Calculated properties

We ran DFT (PBEsol) on ordered Sc0.5In0.5N in R3m, No. 160 and found that its elastic constant C13 is 91.66 GPa, its elastic constant C33 is 232.7 GPa, its elastic constant C44 is 40.07 GPa, its Poisson's ratio (Hill average) is 0.349, its longitudinal speed of sound in a polycrystal is 6.256 km/s and its transverse speed of sound in a polycrystal is 3.013 km/s.

We ran DFT (r2SCAN) on BeCdGe2P4 in I-4, No. 82 and found that its elastic constant C13 is 58.12 GPa, its elastic constant C33 is 132.9 GPa, its elastic constant C44 is 65.30 GPa, its Poisson's ratio (Hill average) is 0.240, its longitudinal speed of sound in a polycrystal is 6.079 km/s and its transverse speed of sound in a polycrystal is 3.557 km/s.

When beryllium magnesium selenide (Be2Mg3Se5) in R3m, No. 160 is calculated with DFT (PBEsol), the elastic constant C13 is 35.60 GPa, the elastic constant C33 is 119.5 GPa, the elastic constant C44 is 12.01 GPa, the Poisson's ratio (Hill average) is 0.345, the longitudinal speed of sound in a polycrystal is 4.731 km/s and the transverse speed of sound in a polycrystal is 2.299 km/s.

We ran DFT (PBEsol) on HgSnSbBi in R3m, No. 160 and found that its elastic constant C13 is 31.32 GPa, its elastic constant C33 is 51.49 GPa, its elastic constant C44 is 10.06 GPa, its Poisson's ratio (Hill average) is 0.399, its longitudinal speed of sound in a polycrystal is 2.636 km/s and its transverse speed of sound in a polycrystal is 1.082 km/s.

When indium bismuth chloride (InBiCl6) in P312, No. 149 is calculated with rVV10, the elastic constant C13 is 3.78 GPa, the elastic constant C33 is 19.63 GPa, the elastic constant C44 is 3.11 GPa and the Poisson's ratio (Hill average) is 0.316.

When ZnCN2 in I-4m2, No. 119 is calculated with DFT-LDA, the elastic constant C13 is 104.3 GPa, the elastic constant C33 is 340.2 GPa, the elastic constant C44 is 6.19 GPa, the Poisson's ratio (Hill average) is 0.411, the longitudinal speed of sound in a polycrystal is 5.945 km/s and the transverse speed of sound in a polycrystal is 2.315 km/s.

When Ba2CdH6 in P-3m1 is calculated with DFT (PBEsol), the elastic constant C13 is 23.61 GPa, the elastic constant C33 is 81.41 GPa, the elastic constant C44 is 33.22 GPa, the Poisson's ratio (Hill average) is 0.212, the longitudinal speed of sound in a polycrystal is 4.077 km/s and the transverse speed of sound in a polycrystal is 2.463 km/s.

When sodium molybdenum chloride (NaMoCl6) in R-3, No. 148 is calculated with DFT (PBEsol), the elastic constant C13 is 8.77 GPa, the elastic constant C33 is 22.96 GPa, the elastic constant C44 is 7.73 GPa, the largest spin moment on one atom is 0.730 μB, the Poisson's ratio (Hill average) is 0.301 and the longitudinal speed of sound in a polycrystal is 2.736 km/s.

We ran hybrid DFT (HSE06) on the Ta-In compound Ta3In in P4/mmm, No. 123 and found that its elastic constant C13 is 122.2 GPa, its elastic constant C33 is 236.8 GPa, its elastic constant C44 is 107.2 GPa, its Poisson's ratio (Hill average) is 0.285, its longitudinal speed of sound in a polycrystal is 4.423 km/s and its transverse speed of sound in a polycrystal is 2.426 km/s.

When LaCo2In2B in P4/mmm is calculated with DFT (PBEsol), the elastic constant C13 is 81.98 GPa, the elastic constant C33 is 160.4 GPa, the elastic constant C44 is 82.81 GPa, the largest spin moment on one atom is 0.660 μB, the Poisson's ratio (Hill average) is 0.260 and the longitudinal speed of sound in a polycrystal is 5.022 km/s.

When Al3PAs2 in P6_3mc, No. 186 is calculated with DFT (PBEsol), the elastic constant C13 is 39.08 GPa, the elastic constant C33 is 155.6 GPa, the elastic constant C44 is 32.44 GPa, the Poisson's ratio (Hill average) is 0.278, the Vickers hardness (empirical estimate) is 6.044 GPa and the longitudinal speed of sound in a polycrystal is 6.299 km/s.

When the Ir-Cu compound IrCu in R-3m, No. 166 is calculated with DFT (PBEsol), the elastic constant C13 is 167.5 GPa, the elastic constant C33 is 409.4 GPa, the elastic constant C44 is 89.17 GPa, the Drude plasma energy (mean over directions) is 7.104 eV, the Drude plasma energy (in the basal plane) is 7.688 eV and the Drude plasma energy (along c) is 5.762 eV.

When magnesium cadmium zinc telluride (Mg3Cd2ZnTe6) in P-4m2, No. 115 is calculated with DFT (PBEsol), the elastic constant C13 is 33.95 GPa, the elastic constant C33 is 51.21 GPa, the elastic constant C44 is 18.20 GPa, the Poisson's ratio (Hill average) is 0.346, the longitudinal speed of sound in a polycrystal is 3.484 km/s and the transverse speed of sound in a polycrystal is 1.692 km/s.

We ran hybrid DFT (HSE06) on HfIn2Al in I-4m2 and found that its elastic constant C13 is 48.91 GPa, its elastic constant C33 is 169.8 GPa, its elastic constant C44 is 59.27 GPa, its Poisson's ratio (Hill average) is 0.236, its longitudinal speed of sound in a polycrystal is 4.460 km/s and its transverse speed of sound in a polycrystal is 2.620 km/s.

When HfZrC in P3m1 is calculated with DFT (PBEsol), the elastic constant C13 is 56.69 GPa, the elastic constant C33 is 242.5 GPa, the elastic constant C44 is 25.98 GPa, the Drude plasma energy (mean over directions) is 3.431 eV, the Drude plasma energy (in the basal plane) is 3.876 eV and the Drude plasma energy (along c) is 2.299 eV.

We ran hybrid DFT (HSE06) on Al6TeO12 in R-3, No. 148 and found that its elastic constant C13 is 171.2 GPa, its elastic constant C33 is 354.9 GPa, its elastic constant C44 is 157.7 GPa, its Poisson's ratio (Hill average) is 0.278, its longitudinal speed of sound in a polycrystal is 9.290 km/s and its transverse speed of sound in a polycrystal is 5.154 km/s.

When strontium palladium hydride (Sr2PdH4) in I4/mmm, No. 139 is calculated with DFT (PBEsol), the elastic constant C13 is 24.16 GPa, the elastic constant C33 is 77.34 GPa, the elastic constant C44 is 16.87 GPa, the Poisson's ratio (Hill average) is 0.270, the longitudinal speed of sound in a polycrystal is 3.925 km/s and the transverse speed of sound in a polycrystal is 2.205 km/s.

When the Hf-Li-In compound Hf2LiIn in P4/mmm, No. 123 is calculated with HISS, the elastic constant C13 is 81.12 GPa, the elastic constant C33 is 124.2 GPa, the elastic constant C44 is 73.53 GPa, the Poisson's ratio (Hill average) is 0.288, the longitudinal speed of sound in a polycrystal is 3.897 km/s and the transverse speed of sound in a polycrystal is 2.128 km/s.

When anti-Ruddlesden-Popper Sr4Sb2O is calculated with DFT (r2SCAN), the elastic constant C13 is 23.84 GPa, the elastic constant C33 is 79.34 GPa, the elastic constant C44 is 27.09 GPa, the Poisson's ratio (Hill average) is 0.221, the longitudinal speed of sound in a polycrystal is 4.282 km/s and the transverse speed of sound in a polycrystal is 2.562 km/s.

We ran optB88-vdW on GaSbSe4 in P-42c, No. 112 and found that its elastic constant C13 is 9.28 GPa, its elastic constant C33 is 20.55 GPa, its elastic constant C44 is 6.57 GPa and its Poisson's ratio (Hill average) is 0.343.

When Ru2GeAl in P4/mmm, No. 123 is calculated with hybrid DFT (HSE06), the elastic constant C13 is 132.1 GPa, the elastic constant C33 is 444.2 GPa, the elastic constant C44 is 87.34 GPa, the Poisson's ratio (Hill average) is 0.291, the longitudinal speed of sound in a polycrystal is 6.462 km/s and the transverse speed of sound in a polycrystal is 3.505 km/s.

We ran DFT (PBEsol) on potassium aluminum hydride (K2AlH5) in P4/mmm, No. 123 and found that its elastic constant C13 is 11.33 GPa, its elastic constant C33 is 68.08 GPa, its elastic constant C44 is 17.26 GPa, its Poisson's ratio (Hill average) is 0.205, its longitudinal speed of sound in a polycrystal is 5.314 km/s and its transverse speed of sound in a polycrystal is 3.237 km/s.

When BaTaP2 in R-3m is calculated with hybrid DFT (HSE06), the elastic constant C13 is 65.49 GPa, the elastic constant C33 is 183.1 GPa, the elastic constant C44 is 82.04 GPa, the Poisson's ratio (Hill average) is 0.252, the longitudinal speed of sound in a polycrystal is 4.814 km/s and the transverse speed of sound in a polycrystal is 2.771 km/s.

When MgBe2Zn2S5 in R3m is calculated with DFT (PBEsol), the elastic constant C13 is 46.51 GPa, the elastic constant C33 is 165.5 GPa, the elastic constant C44 is 23.28 GPa, the Poisson's ratio (Hill average) is 0.318, the longitudinal speed of sound in a polycrystal is 6.250 km/s and the transverse speed of sound in a polycrystal is 3.230 km/s.